Computed values

monoclinic BNaO7P2 in P2/c, no. 13 by hybrid DFT (HSE06) -> theoretical least direct gap 7.96 eV
orthorhombic F2IKO2 in Pca2_1, no. 29 by r²SCAN, of the electrons alone, at long wavelengths -> birefringence 0.092, refractive index 1.653 [observed: refractive index 1.597 (at 1064 nm, greatest principal value)]